Calculated properties

SevenNet-l3i5 (machine-learned potential) predicts that Ag3Bi in Pm-3m, no. 221 has a Voigt–Reuss–Hill shear modulus of 9.05 GPa, an isotropic Young's modulus in the Voigt–Reuss–Hill (VRH) scheme of 25.91 GPa, an elastic tensor component C11 of 77.22 GPa, an elastic tensor component C12 of 56.80 GPa, an elastic tensor component C44 of 8.34 GPa and a Poisson's ratio (Hill) of 0.432.
PET-OMat-S (machine-learned potential) gives VTaHfC3 in P3m1 a Voigt–Reuss–Hill shear modulus of 184.2 GPa, an isotropic Young's modulus in the Voigt–Reuss–Hill (VRH) scheme of 449.3 GPa, an elastic tensor component C11 of 501.9 GPa, an elastic tensor component C12 of 145.7 GPa, an elastic tensor component C13 of 156.3 GPa and an elastic tensor component C33 of 480.0 GPa.
SevenNet-0 (machine-learned potential) gives Ti2V in P-6m2 a Voigt–Reuss–Hill shear modulus of 18.60 GPa, an isotropic Young's modulus in the Voigt–Reuss–Hill (VRH) scheme of 52.91 GPa, an elastic tensor component C11 of 151.7 GPa, an elastic tensor component C12 of 101.7 GPa, an elastic tensor component C13 of 92.95 GPa and an elastic tensor component C33 of 145.9 GPa.
PET-MAD-S 1.6 (machine-learned potential) predicts that TaSi4C5 in R3m has a Voigt–Reuss–Hill shear modulus of 143.4 GPa, an isotropic Young's modulus in the Voigt–Reuss–Hill (VRH) scheme of 349.1 GPa, an elastic tensor component C11 of 430.3 GPa, an elastic tensor component C12 of 88.01 GPa, an elastic tensor component C13 of 82.48 GPa and an elastic tensor component C33 of 487.6 GPa.
SevenNet-0 (machine-learned potential) gives LaTiAl2O6 in P4/mmm, no. 123 a Voigt–Reuss–Hill shear modulus of 89.87 GPa, an isotropic Young's modulus in the Voigt–Reuss–Hill (VRH) scheme of 237.2 GPa, an elastic tensor component C11 of 341.6 GPa, an elastic tensor component C12 of 176.1 GPa, an elastic tensor component C13 of 144.5 GPa and an elastic tensor component C33 of 362.7 GPa.
PET-OMat-S (machine-learned potential) predicts that CoPt2NiSi4 in Pm, no. 6 has a Voigt–Reuss–Hill shear modulus of 79.19 GPa and an isotropic Young's modulus in the Voigt–Reuss–Hill (VRH) scheme of 206.9 GPa.
MACE-MPA-0 (machine-learned potential) gives ThIrZn in P-62m, no. 189 a Voigt–Reuss–Hill shear modulus of 39.02 GPa, an isotropic Young's modulus in the Voigt–Reuss–Hill (VRH) scheme of 105.5 GPa, an elastic tensor component C11 of 162.5 GPa, an elastic tensor component C12 of 80.22 GPa, an elastic tensor component C13 of 103.5 GPa and an elastic tensor component C33 of 168.2 GPa.
MACE-MPA-0+D3(BJ) (machine-learned potential) gives ScGa2AlN4 in P-42m a Voigt–Reuss–Hill shear modulus of 77.82 GPa, an isotropic Young's modulus in the Voigt–Reuss–Hill (VRH) scheme of 202.4 GPa, an elastic tensor component C11 of 248.4 GPa, an elastic tensor component C12 of 144.2 GPa, an elastic tensor component C13 of 140.6 GPa and an elastic tensor component C33 of 190.8 GPa.